Calculated properties

[r²SCAN+rVV10 shifted to the HSE06 gap] monoclinic CmIBr2 (No. 12): onset of direct absorption at 1 per μm = 4.61 eV, theoretical onset above band gap = 0.42 eV, onset of direct absorption at 10 per μm = 4.77 eV, direct absorption at 589 nm = 0.00 per μm, efficiency of an ideal solar cell 0.5 μm thick by direct absorption = 0.0 %
[r²SCAN+rVV10 shifted to the HSE06 gap] YSeI (Pmmn): onset of direct absorption at 1 per μm = 3.52 eV, theoretical onset above band gap = 0.46 eV, onset of direct absorption at 10 per μm = 3.68 eV, direct absorption at 589 nm = 0.00 per μm, efficiency of an ideal solar cell 0.5 μm thick by direct absorption = 1.3 %
[r²SCAN+rVV10 shifted to the HSE06 gap] Eu(NH3)2(BH4)2 (Pbcn): onset of direct absorption at 1 per μm = 3.80 eV, theoretical onset above band gap = 0.36 eV, onset of direct absorption at 10 per μm = 4.05 eV, direct absorption at 589 nm = 0.00 per μm, efficiency of an ideal solar cell 0.5 μm thick by direct absorption = 0.6 %
[r²SCAN+rVV10 shifted to the HSE06 gap] orthorhombic Rb3PaS4 (No. 65): onset of direct absorption at 1 per μm = 3.02 eV, theoretical onset above band gap = 0.29 eV, onset of direct absorption at 10 per μm = 3.49 eV, direct absorption at 589 nm = 0.00 per μm, efficiency of an ideal solar cell 0.5 μm thick by direct absorption = 3.9 %
[r²SCAN+rVV10 shifted to the HSE06 gap] orthorhombic AlSeI (No. 29): onset of direct absorption at 1 per μm = 3.90 eV, theoretical onset above band gap = 0.05 eV, onset of direct absorption at 10 per μm = 4.10 eV, direct absorption at 589 nm = 0.00 per μm, efficiency of an ideal solar cell 0.5 μm thick by direct absorption = 0.1 %
[r²SCAN+U+rVV10 shifted to the HSE06 gap] monoclinic K3Na3FeCl8 (No. 12): onset of direct absorption at 1 per μm = 5.40 eV, theoretical onset above band gap = 1.49 eV, onset of direct absorption at 10 per μm = 6.69 eV, direct absorption at 589 nm = 0.00 per μm, efficiency of an ideal solar cell 0.5 μm thick by direct absorption = 0.0 %
[r²SCAN+rVV10 shifted to the HSE06 gap] monoclinic RbMgZnCl5 (No. 15): onset of direct absorption at 1 per μm = 6.04 eV, theoretical onset above band gap = 0.07 eV, onset of direct absorption at 10 per μm = 6.65 eV, direct absorption at 589 nm = 0.00 per μm, efficiency of an ideal solar cell 0.5 μm thick by direct absorption = 0.0 %
[r²SCAN+rVV10 shifted to the HSE06 gap] monoclinic C7H4N3OTl (No. 14): onset of direct absorption at 1 per μm = 3.00 eV, theoretical onset above band gap = 0.08 eV, onset of direct absorption at 10 per μm = 3.03 eV, direct absorption at 589 nm = 0.00 per μm, efficiency of an ideal solar cell 0.5 μm thick by direct absorption = 4.4 %
[r²SCAN+rVV10 shifted to the HSE06 gap] C9H11Cl2NO2 (C2/m): onset of direct absorption at 1 per μm = 6.27 eV, theoretical onset above band gap = 0.11 eV, onset of direct absorption at 10 per μm = 6.90 eV, direct absorption at 589 nm = 0.00 per μm, efficiency of an ideal solar cell 0.5 μm thick by direct absorption = 0.0 %
[r²SCAN+rVV10 shifted to the HSE06 gap] YHAt2 (P63/mmc): onset of direct absorption at 1 per μm = 3.51 eV, theoretical onset above band gap = 0.35 eV, onset of direct absorption at 10 per μm = 3.64 eV, direct absorption at 589 nm = 0.00 per μm, efficiency of an ideal solar cell 0.5 μm thick by direct absorption = 1.1 %
[r²SCAN shifted to the HSE06 gap] tetragonal Na2EuSiO4 (No. 121): onset of direct absorption at 1 per μm = 3.89 eV, theoretical onset above band gap = 1.05 eV, onset of direct absorption at 10 per μm = 4.18 eV, direct absorption at 589 nm = 0.00 per μm, efficiency of an ideal solar cell 0.5 μm thick by direct absorption = 0.9 %
[r²SCAN+U shifted to the HSE06 gap] orthorhombic La2FeSbO7 (No. 74): onset of direct absorption at 1 per μm = 3.69 eV, theoretical onset above band gap = 0.27 eV, onset of direct absorption at 10 per μm = 4.29 eV, direct absorption at 589 nm = 0.00 per μm, efficiency of an ideal solar cell 0.5 μm thick by direct absorption = 0.5 %
[r²SCAN+rVV10 shifted to the HSE06 gap] rhombohedral NaLaS2 (No. 166): onset of direct absorption at 1 per μm = 3.81 eV, theoretical onset above band gap = 0.48 eV, onset of direct absorption at 10 per μm = 3.85 eV, direct absorption at 589 nm = 0.00 per μm, efficiency of an ideal solar cell 0.5 μm thick by direct absorption = 0.2 %
[r²SCAN shifted to the HSE06 gap] monoclinic Ba2V2O7 (No. 12): onset of direct absorption at 1 per μm = 5.04 eV, theoretical onset above band gap = 0.16 eV, onset of direct absorption at 10 per μm = 5.12 eV, direct absorption at 589 nm = 0.00 per μm, efficiency of an ideal solar cell 0.5 μm thick by direct absorption = 0.0 %
[r²SCAN+rVV10 shifted to the HSE06 gap] monoclinic Tl2NpCl4F2 (No. 12): onset of direct absorption at 1 per μm = 3.65 eV, theoretical onset above band gap = 0.11 eV, onset of direct absorption at 10 per μm = 5.24 eV, direct absorption at 589 nm = 0.00 per μm, efficiency of an ideal solar cell 0.5 μm thick by direct absorption = 0.5 %
[r²SCAN+U shifted to the HSE06 gap] KGaUCl6 (P-31c): onset of direct absorption at 1 per μm = 3.07 eV, theoretical onset above band gap = 0.06 eV, onset of direct absorption at 10 per μm = 5.35 eV, direct absorption at 589 nm = 0.00 per μm, efficiency of an ideal solar cell 0.5 μm thick by direct absorption = 1.6 %
[r²SCAN shifted to the HSE06 gap] Ca4Ti3O10 (I4/mmm): onset of direct absorption at 1 per μm = 4.18 eV, theoretical onset above band gap = 0.79 eV, onset of direct absorption at 10 per μm = 4.45 eV, direct absorption at 589 nm = 0.00 per μm, efficiency of an ideal solar cell 0.5 μm thick by direct absorption = 0.0 %
[r²SCAN shifted to the HSE06 gap] monoclinic FrLa(CO3)2 (No. 15): onset of direct absorption at 1 per μm = 6.28 eV, theoretical onset above band gap = 0.27 eV, onset of direct absorption at 10 per μm = 6.76 eV, direct absorption at 589 nm = 0.00 per μm, efficiency of an ideal solar cell 0.5 μm thick by direct absorption = 0.0 %
[r²SCAN+rVV10 shifted to the HSE06 gap] Li3YBr6 (C2): onset of direct absorption at 1 per μm = 5.58 eV, theoretical onset above band gap = 0.25 eV, onset of direct absorption at 10 per μm = 5.75 eV, direct absorption at 589 nm = 0.00 per μm, efficiency of an ideal solar cell 0.5 μm thick by direct absorption = 0.0 %
[r²SCAN shifted to the HSE06 gap] scheelite-type SrZnF4: onset of direct absorption at 1 per μm = 7.68 eV, theoretical onset above band gap = 0.07 eV, onset of direct absorption at 10 per μm = 8.53 eV, direct absorption at 589 nm = 0.00 per μm, efficiency of an ideal solar cell 0.5 μm thick by direct absorption = 0.0 %
[r²SCAN+rVV10 shifted to the HSE06 gap] orthorhombic BaSr2MnS4 (No. 63): onset of direct absorption at 1 per μm = 3.54 eV, theoretical onset above band gap = 0.60 eV, onset of direct absorption at 10 per μm = 3.83 eV, direct absorption at 589 nm = 0.00 per μm, efficiency of an ideal solar cell 0.5 μm thick by direct absorption = 1.1 %
[r²SCAN shifted to the HSE06 gap] monoclinic Pb2CdNpO6 (No. 14): onset of direct absorption at 1 per μm = 3.76 eV, theoretical onset above band gap = 0.45 eV, onset of direct absorption at 10 per μm = 4.10 eV, direct absorption at 589 nm = 0.00 per μm, efficiency of an ideal solar cell 0.5 μm thick by direct absorption = 0.8 %
[r²SCAN shifted to the HSE06 gap] orthorhombic Na3POSe3 (No. 36): onset of direct absorption at 1 per μm = 3.29 eV, theoretical onset above band gap = 0.29 eV, onset of direct absorption at 10 per μm = 3.70 eV, direct absorption at 589 nm = 0.00 per μm, efficiency of an ideal solar cell 0.5 μm thick by direct absorption = 2.2 %
[r²SCAN+rVV10 shifted to the HSE06 gap] triclinic (H3O)(HF)3F (No. 2): onset of direct absorption at 1 per μm = 10.10 eV, theoretical onset above band gap = 0.28 eV, onset of direct absorption at 10 per μm = 10.63 eV, direct absorption at 589 nm = 0.00 per μm, efficiency of an ideal solar cell 0.5 μm thick by direct absorption = 0.0 %
[r²SCAN+rVV10 shifted to the HSE06 gap] monoclinic LiBeBr3 (No. 11): onset of direct absorption at 1 per μm = 6.08 eV, theoretical onset above band gap = 0.21 eV, onset of direct absorption at 10 per μm = 6.81 eV, direct absorption at 589 nm = 0.00 per μm, efficiency of an ideal solar cell 0.5 μm thick by direct absorption = 0.0 %
[r²SCAN shifted to the HSE06 gap] monoclinic ZnB2O4 (No. 15): onset of direct absorption at 1 per μm = 7.03 eV, theoretical onset above band gap = 0.49 eV, onset of direct absorption at 10 per μm = 7.78 eV, direct absorption at 589 nm = 0.00 per μm, efficiency of an ideal solar cell 0.5 μm thick by direct absorption = 0.0 %
[r²SCAN+rVV10 shifted to the HSE06 gap] monoclinic PdSO3 (No. 11): onset of direct absorption at 1 per μm = 3.63 eV, theoretical onset above band gap = 0.34 eV, onset of direct absorption at 10 per μm = 3.74 eV, direct absorption at 589 nm = 0.00 per μm, efficiency of an ideal solar cell 0.5 μm thick by direct absorption = 0.8 %
[r²SCAN+rVV10 shifted to the HSE06 gap] trigonal Cs2TmLuS4 (No. 164) (remark: 4f levels left out): onset of direct absorption at 1 per μm = 3.87 eV, theoretical onset above band gap = 0.83 eV, onset of direct absorption at 10 per μm = 4.01 eV, direct absorption at 589 nm = 0.00 per μm, efficiency of an ideal solar cell 0.5 μm thick by direct absorption = 0.1 %
[r²SCAN+rVV10 shifted to the HSE06 gap] tetragonal Cs2CdCl2F2 (No. 139): onset of direct absorption at 1 per μm = 5.63 eV, theoretical onset above band gap = 0.28 eV, onset of direct absorption at 10 per μm = 6.49 eV, direct absorption at 589 nm = 0.00 per μm, efficiency of an ideal solar cell 0.5 μm thick by direct absorption = 0.0 %
[r²SCAN+rVV10 shifted to the HSE06 gap] triclinic C11H13ClN2O5S (No. 2): onset of direct absorption at 1 per μm = 3.31 eV, theoretical onset above band gap = 0.03 eV, onset of direct absorption at 10 per μm = 4.26 eV, direct absorption at 589 nm = 0.00 per μm, efficiency of an ideal solar cell 0.5 μm thick by direct absorption = 2.1 %
[r²SCAN+U+rVV10 shifted to the HSE06 gap] monoclinic MnAl2Br2Cl6 (No. 12): onset of direct absorption at 1 per μm = 5.65 eV, theoretical onset above band gap = 0.34 eV, onset of direct absorption at 10 per μm = 6.39 eV, direct absorption at 589 nm = 0.00 per μm, efficiency of an ideal solar cell 0.5 μm thick by direct absorption = 0.0 %
[r²SCAN shifted to the HSE06 gap] rhombohedral Rb2NaYbF6 (No. 148): onset of direct absorption at 1 per μm = 8.99 eV, theoretical onset above band gap = 2.21 eV, onset of direct absorption at 10 per μm = 10.43 eV, direct absorption at 589 nm = 0.00 per μm, efficiency of an ideal solar cell 0.5 μm thick by direct absorption = 0.0 %